We ran GGA-PBEsol on tetragonal In5RhHf (#123) and found that its elastic constant C33 is 149.4 GPa, its elastic constant C44 is 34.28 GPa, its Poisson's ratio (Hill average) is 0.334, its longitudinal speed of sound in a polycrystal is 3.869 km/s, its transverse speed of sound in a polycrystal is 1.933 km/s and its elastic Debye temperature is 232.7 K.

We ran MACE-MPA-0 (machine-learned potential) on tetragonal BaNaOH (#129) and found that its volume is 17.9 Å³ per atom.

We ran DFT-LDA on Tl2NaLaF6 (I4/m) and found that its electron effective mass is 0.50 electron masses.

When rhombohedral NiCl3 (nickel trichloride) (#148) is calculated with rev-vdW-DF2, the bulk modulus is 24 GPa.